We ran r2SCAN meta-GGA on the (010) surface of Ba2SeTe in Pmmn (10.2 Å film) and found that its electron affinity (EA) is 2.3 eV.
When neutral interstitial F in In2 Mn1 O6 Sn1 in R-3, rhombohedral (supercell of 30 atoms) is calculated with vdW-DF2 (remark: not the ground state), the electronic DOS in a window of about ±0.4 eV centered on the Fermi energy is 0.115 states/eV per atom, the spin polarization P close to the Fermi level is 95.77 %, the total magnetization of the cell is 13.95 μB and the largest single-site spin moment (m<sub>max</sub>) is 4.529 μB.
When Tl substituting for In (site 1 of 2) in Ti2In5 in P4/mbm (1 in 20) is calculated with r2SCAN+SOC, the electronic DOS in a window of about ±0.4 eV centered on the Fermi energy is 0.635 states/eV per atom.
When BeHgZn2S4 in R3m is calculated with MACE-MPA-0 (machine-learned potential), the atomic volume is 20 Å³/atom.
When the (100) surface of Hg5Se3Te2 in Imm2 (8.9 Å film) is calculated with DFT-LDA (remark: doubtful: it includes the strain energy of another functional's geometry), the surface formation energy is 0.3 J m⁻².
We ran DFT-LDA on a two-dimensional crystal of arsenious oxide and found that its ionization potential (IP) is 6.3 eV.
We ran r2SCAN meta-GGA on a neutral vacant Sc site (next to 2 Ge, 3 Se and 1 Te) in Ge1 Sc4 Se2 Te1 in P2/m, monoclinic (supercell of 32 atoms) and found that its electronic DOS in a window of about ±0.4 eV centered on the Fermi energy is 0.351 states/eV per atom.
When a neutral vacant Pt site in CaCl2-type platinic oxide (supercell of 24 atoms) is calculated with PBEsol+SOC (remark: doubtful: the moment doesn't fit the electron count, so bands are partly filled on this k-mesh), the total magnetization of the cell is 2.413 μB, the largest single-site spin moment (m<sub>max</sub>) is 0.189 μB and the largest magnitude of the atomic orbital moment μ<sub>L</sub> is 0.049 μB.